{"formula": "wurtzite GaN", "sg": "P63mc", "case": "Mn on Ga's site next to a vacancy of Ga, charge 0, spin 5/2, about Cs symmetry, nucleus: Ga with 4 N at 1.93 to 1.95 Å, 3.16 Å from the atom with the most spin, mean of 2 alike", "xc": "hybrid DFT (HSE06)", "remark": "may be spin-contaminated", "quadrupole coupling eQVzz/h of ⁶⁹Ga [MHz]": 14.8, "field-gradient asymmetry η": 0.29, "net spin on the atom (in its Voronoi cell) [electrons]": 0.013, "net s spin on the atom (in its PAW sphere) [electrons]": 0.008, "net p spin on the atom (in its PAW sphere) [electrons]": 0.013, "net d spin on the atom (in its PAW sphere) [electrons]": -0.003}